RPBE gives a 2-atom Ti cluster on TiN(111), with a full layer of F in the places of the next N (lowest form found, including any reaction with the surface) (remark: the same calculation in r2SCAN+rVV10 missed its lab check; it reacts with the surface, and a lower structure may well be missing; an idealized termination) a binding energy per atom relative to isolated adatoms (positive = bound) of 0.41 eV, an E/atom above the bulk metal of 1.33 eV and a binding energy per atom relative to free atoms (positive = bound) of 3.49 eV.